Simulation summary

the gas-phase ligand exchange MoH(O)2F + SiH4 → MoH2(O)2 + SiH3F / r²SCAN-D4//ωB97X-D3(BJ) (remark: not checked against measurements) / activation enthalpy at 298 K (from separated reactants, singlet path): 60.1 kJ/mol
addition reaction MoO2Cl2 + HCOOH → MoO(HCOO)(OH)Cl2 in the gas phase / PW6B95-D3(BJ)//ωB97X-D3(BJ) (remark: not checked against measurements) / activation enthalpy at 298 K (from separated reactants, singlet path): 9.5 kJ/mol
reaction of MoBr4 with CH3OH to form Mo(CH3O)Br3 and HBr in the gas phase / PBE0-D3(BJ)//ωB97X-D3(BJ) (remark: the same calculation in ωB97M-V missed its lab check on activation energies; the saddle lies below the separated products) / activation enthalpy at 298 K (from separated reactants, triplet path): 6.9 kJ/mol
NbI5 + (CH3)2NNH2 → Nb(CH3N(CH3)NH)I4 + HI (protonolysis, gas phase) / PW6B95-D3(BJ)//ωB97X-D3(BJ) (remark: the same calculation in ωB97M-V missed its lab check on activation energies; part of the path wasn't followed, so the barrier may be higher) / activation enthalpy at 298 K (from separated reactants, singlet path): -6.9 kJ/mol
the gas-phase protolysis Ti(CH3O)3F + CH3OH → Ti(CH3O)4 + HF / PBE0-D3(BJ)//ωB97X-D3(BJ) (remark: the same calculation in ωB97M-V missed its lab check on activation energies; the saddle lies below the separated products) / activation enthalpy at 298 K (from separated reactants, singlet path): 15.5 kJ/mol
MoF5 + (CH3)2NNH2 → Mo(CH3N(CH3)NH)F4 + HF (protonolysis, gas phase) / r²SCAN-D4//ωB97X-D3(BJ) (remark: the same calculation in ωB97M-V missed its lab check on activation energies; the saddle lies below the separated products) / activation enthalpy at 298 K (from separated reactants, doublet path): -81.2 kJ/mol
the gas-phase silylation WH2Cp2 + SiHCl3 → WH(SiCl3)Cp2 + H2 / r²SCAN-D4//ωB97X-D3(BJ) (remark: not checked against measurements) / activation enthalpy at 298 K (from separated reactants, singlet path): 149.4 kJ/mol
reaction of Hf(CH3O)2Cl2 with CH3OH to form Hf(CH3O)3Cl and HCl in the gas phase / PW6B95-D3(BJ)//ωB97X-D3(BJ) (remark: the same calculation in ωB97M-V missed its lab check on activation energies; the saddle lies below the separated products) / activation enthalpy at 298 K (from separated reactants, singlet path): 12.2 kJ/mol
the gas-phase abstraction Ir(EtCp)(CO)2 + O → Ir(cyclo[C(CHCH3)CHCHCHCH])(CO)2 + OH / PBE0-D3(BJ)//ωB97X-D3(BJ) (remark: the same calculation in ωB97M-V missed its lab check on activation energies) / activation enthalpy at 298 K (from separated reactants, triplet path): -46.0 kJ/mol
bimolecular gas-phase abstraction step GeH3 + SnCl4 → GeH3Cl + SnCl3 / CCSD(T)//ωB97X-D3(BJ) (remark: the same calculation in ωB97M-V missed its lab check on activation energies; its basis overbinds saddles with such heavy atoms, so the barrier is probably too low) / activation enthalpy at 298 K (from separated reactants, doublet path): 16.7 kJ/mol
the gas-phase ligand exchange WH3Cl3 + SiH4 → WH4Cl2 + SiH3Cl / ωB97M-V//ωB97X-D3(BJ) (remark: not checked against measurements) / activation enthalpy at 298 K (from separated reactants, singlet path): 62.0 kJ/mol
gas-phase oxidative addition WCp2 + HF → WHCp2F / PBE0-D3(BJ)//ωB97X-D3(BJ) (remark: the same calculation in ωB97M-V missed its lab check on activation energies; strong spin-orbit coupling is left out) / activation enthalpy at 298 K (from separated reactants, triplet path): 59.7 kJ/mol
gas-phase abstraction Cu(P(CH3)3)(acac) + Cl → Cu(P(CH2)(CH3)2)(acac) + HCl, acac: acetylacetonate / PW6B95-D3(BJ)//ωB97X-D3(BJ) (remark: the same calculation in ωB97M-V missed its lab check on activation energies; the saddle lies below the separated products) / activation enthalpy at 298 K (from separated reactants, doublet path): -54.4 kJ/mol
gas-phase insertion Ti(CH3)2Cp2 + SiF2 → Ti(SiF2CH3)(CH3)Cp2 / ωB97M-V//ωB97X-D3(BJ) (remark: this method missed its lab check on activation energies) / activation enthalpy at 298 K (from separated reactants, singlet path): 13.6 kJ/mol
gas-phase oxidative addition Ir(acac)(cod) + N2H4 → Ir(acac)(NH2)2(cod), acac: acetylacetonate, cod: 1,5-cyclooctadiene / ωB97M-V//ωB97X-D3(BJ) (remark: this method missed its lab check on activation energies; spin-contaminated) / activation enthalpy at 298 K (from separated reactants, singlet path): 182.2 kJ/mol
gas-phase oxidative addition of CH4 to Ir(Me-amd)(CO)2 to give IrH(Me-amd)(CH3)(CO)2, Me-amd: N,N'-dimethylacetamidinate / PBE0-D3(BJ)//ωB97X-D3(BJ) (remark: the same calculation in ωB97M-V missed its lab check on activation energies) / activation enthalpy at 298 K (from separated reactants, singlet path): 144.2 kJ/mol
the gas-phase protolysis Ta(CH3)3Cl2 + HI → Ta(CH3)2Cl2I + CH4 / PBE0-D3(BJ)//ωB97X-D3(BJ) (remark: the same calculation in ωB97M-V missed its lab check on activation energies) / activation enthalpy at 298 K (from separated reactants, singlet path): 19.4 kJ/mol
gas-phase reaction of Sb(N(CH3)2)3 with SiH4 to form Sb(N(CH3)2)2(SiH3) and HN(CH3)2 / PW6B95-D3(BJ)//ωB97X-D3(BJ) (remark: not checked against measurements) / activation enthalpy at 298 K (from separated reactants, singlet path): 113.5 kJ/mol
reaction of RuCl2(CO)3 with HCOOH to form Ru(HCOO)Cl(CO)3 and HCl in the gas phase / PW6B95-D3(BJ)//ωB97X-D3(BJ) (remark: the same calculation in ωB97M-V missed its lab check on activation energies) / activation enthalpy at 298 K (from separated reactants, singlet path): -30.1 kJ/mol
the gas-phase protolysis Pt(MeCp)(CH3)2(NH2) + NH3 → Pt(MeCp)(CH3)(NH2)2 + CH4 / ωB97M-V//ωB97X-D3(BJ) (remark: this method missed its lab check on activation energies) / activation enthalpy at 298 K (from separated reactants, singlet path): 180.9 kJ/mol
gas-phase reaction MoCl5 + SiH3OH → Mo(OSiH3)Cl4 + HCl, second reactant: a molecular model of a lone silanol, in its smallest model; surface modeled: silica / PW6B95-D3(BJ)//ωB97X-D3(BJ) (remark: not checked against measurements) / activation enthalpy at 298 K (from separated reactants, doublet path): 6.9 kJ/mol
reaction of SiF4 with PH3 to form PH2SiF3 and HF in the gas phase / ωB97M-V//ωB97X-D3(BJ) (remark: this method missed its lab check on activation energies) / activation enthalpy at 298 K (from separated reactants, singlet path): 236.0 kJ/mol
reaction of Sn(CH3)4 with CH3SH to form Sn(CH3S)(CH3)3 and CH4 in the gas phase / PBE0-D3(BJ)//ωB97X-D3(BJ) (remark: the same calculation in ωB97M-V missed its lab check on activation energies) / activation enthalpy at 298 K (from separated reactants, singlet path): 139.4 kJ/mol
gas-phase Zr(N(CH3)2)4 + CH3 -> Zr(CH3NCH2)(N(CH3)2)3 + CH4 / ωB97M-V//ωB97X-D3(BJ) (remark: this method missed its lab check on activation energies) / activation enthalpy at 298 K (from separated reactants, doublet path): 32.5 kJ/mol